DFT results

We ran r2SCAN+rVV10 on a neutral O atom on As's site in clean GaAs(110) surface (in-plane supercell area 1.35 nm²) (remark: includes a rearrangement of the surface; the dopant has lost some of that site's bonds) and found that its Bader atomic charge of O in layer 2 is -1.30 e.
When a P–P defect pair (P<sub>N</sub>–P<sub>N</sub>) in wurtzite gallium nitride (P6<sub>3</sub>mc) (charge +1, spin 1/2, about Cs symmetry, nucleus: Ga with 4 N at 1.93 to 1.95 Å, 5.04 Å from the atom with the most spin, mean of 2 alike) is calculated with PBEsol on HSE06 geometries (remark: this charge is never the stable one; the isotropic part lacks core polarization), the gallium-69 contact hyperfine constant is 9.27 MHz and the anisotropic part (A∥ − a<sub>iso</sub>)/2 of the ⁶⁹Ga hyperfine interaction is 3.18 MHz.
When zinc-blende-type ZnO alloyed with Al, with cation-site fractions of 4.17% Al and 2.08% compensating vacancies (fully relaxed Zn<sub>45</sub>Al<sub>2</sub>O<sub>48</sub> supercell, one special quasi-random structure) is calculated with r2SCAN+rVV10, the unit-cell volume per cation site is 23.21 Å³.
When Y,H-codoped polar orthorhombic HfO<sub>2</sub> (Pca2₁) with Y on 6.25% of cation sites and H on 3.12% of anion sites (σ = 0, one Hf<sub>30</sub>Y<sub>2</sub>O<sub>62</sub>H<sub>2</sub> SQS supercell, coherent polarization reversal with polar/spacer layer exchange) is calculated with PBEsol (remark: the same calculation in r2SCAN+rVV10 missed its lab check; another path to the same state is lower; real films switch at far lower fields), the intrinsic E<sub>c</sub> from the steepest slope of the path (forward) is 17.4 MV/cm and the homogeneous-switching coercive field from the path's steepest slope, backward is 14.0 MV/cm.
When a hydroxyl's H at interstitial H (charge +1) in amorphous In-Zn oxide (In:Zn = 1:3) is calculated with HSE06 on r2SCAN geometries (remark: such values missed their lab check, which had only other elements; a learned potential made the glass; some sites include a lasting rearrangement of the glass), the ²H quadrupole coupling e²qQ/h (C_Q), average magnitude over the 8 sites with the H-bearing O bonded to 1 In and 2 Zn is 0.238 MHz and the ⟨abs(C_Q)⟩ of ²H over 12 sites whose O is bonded to 3 Zn is 0.219 MHz.
We ran HSE06 ΔSCF on r2SCAN geometries on an O atom (neighbours Ga at 1.82 Å (which has 4 O), Ga at 1.86 Å (5 O), In at 2.09 Å (5 O)) in amorphous In-Ga mixed oxide with a molar In-to-Ga ratio of 1:1 (defect-free quenched configuration #6) (remark: not checked against measurements; a learned potential made the glass) and found that its core-electron binding energy shift ΔCEBE of O 1s from the O mean in the defect-free film is 0.45 eV.
When the reaction O-SiH(NMe2)2* + H2O → O-SiH(NMe2)(OH)* + HNMe2 (co-reactant's ligand exchange; following O-H* + SiH(NMe2)3 → O-SiH(NMe2)2* + HNMe2; the grafted Si is bonded to one O of the surface) on amorphous InGaZnO<sub>4</sub> with a surface OH density of 6.9 nm⁻² (A<sub>cell</sub> = 1.16 nm²) is calculated with r2SCAN+rVV10 (remark: this method missed its lab check on barriers; a higher saddle may lie on the way; one patch of a glass that a learned potential made), the activation energy E<sub>a</sub> measured from the adsorbed state is 0.82 eV, the relative energy of the TS (separated reactants = 0) is 0.02 eV, the E(TS) − E(adsorbed products) is 1.52 eV and the overall barrier for reaction and desorption, taken as the largest uphill energy difference from any earlier to any later state is 1.12 eV.
We ran r2SCAN+rVV10 on a regular Si-O bond near the HfO<sub>2</sub>(100) (orthorhombic)/SiO<sub>2</sub> (amorphous) interface (0.6 Å into the amorphous SiO2 from interface 1, total charge 0, reaction: among the atoms of Si-O + H2O, a step that breaks Hf-O, Hf-O and O-H and forms Hf-O and O-H) (remark: one path at one site in one model; a more direct path may be much lower; not checked against measurements) and found that its saddle-point energy relative to the neutral site and H<sub>2</sub>O at infinite separation is 0.57 eV.